Within transition-state theory on optB88-vdW//r²SCAN+rVV10, the reaction O-H* + ZnEt2 → O-ZnEt* + C2H6 (ZnEt2 = diethylzinc) at a full inhibitor layer of butanethiol (bound by BuSH + OH* → C4H9S* + H2O; 3.3 per nm²), less one molecule per cell, on amorphous HfO2 with 6.7 OH per nm² (1.19 nm² cell, gas at 10 Pa) (remark: not checked against measurements; one patch of a glass that a learned potential made; with estimated vibrations) is found to have a log₁₀ of the net reaction rate per surface site (s⁻¹) at 150 °C, side reactions ignored of 1.6, a log₁₀ of the net reaction rate per surface site (s⁻¹) at 250 °C, side reactions ignored of 1.1 and a log₁₀ of the net reaction rate per surface site (s⁻¹) at 350 °C, side reactions ignored of 0.8. Within transition-state theory on r²SCAN+rVV10, the reaction HfCl4 → HfCl3* + Cl* at a full inhibitor layer of butylsilane (bound by SiH3(nBu) → SiC4H11* + ½ H2; 4.7 per nm²), less one molecule per cell, on bare W(110) (1.48 nm² cell, gas at 10 Pa) (remark: not checked against measurements; from a constrained structure, not a true saddle; other bonds change too; the reference layer relaxed to a lower form; the top may be a constrained point on the way into the layer; with estimated vibrations) is found to have a log₁₀ of the net reaction rate per surface site (s⁻¹) at 150 °C, side reactions ignored of -1.9, a log₁₀ of the net reaction rate per surface site (s⁻¹) at 250 °C, side reactions ignored of -1.7 and a log₁₀ of the net reaction rate per surface site (s⁻¹) at 350 °C, side reactions ignored of -1.5.